Simulation summary

crystal  case  method  remark  result
Si(100)-(2×1) with every dimer capped by one NH<sub>2</sub> and one H, the NH<sub>2</sub> groups aligned on one side of the row  surface Si atom (bonded to H and 2 Si, and to C of the adsorbate; 1.6 Å below the adsorbate-free surface's top heavy atom) beside reacted acetic acid (inserted into a surface Si-Si bond), adsorbate coverage of 0.85 per nm²  r²SCAN+rVV10  other products may be lower  r(Si-H) 1.50 Å; d<sub>min</sub>(Si–Si) 2.34 Å; longest Si-Si bond distance 2.35 Å; Si(surface)-C(adsorbate) bond distance 1.95 Å
(111) surface of iridium with 25% of its fcc hollows occupied by oxygen in a 2×2 superstructure  Si atom (in HISi; bonded to H and I, and to O and Ir of the surface) of reacted SiH2I2 (split into HISi (on Ir and O), OH (with O from the slab, with no bond to the surface) and I (on Ir)), adsorbate coverage of 0.98 per nm²  r²SCAN+rVV10  other products may be lower  r(Si-H) 1.48 Å; r(Si-I) 2.65 Å; adsorbate–surface Si–O bond length 1.64 Å; adsorbate–surface Si–Ir bond length 2.30 Å; vertical distance above the highest heavy atom of the adsorbate-free surface 1.1 Å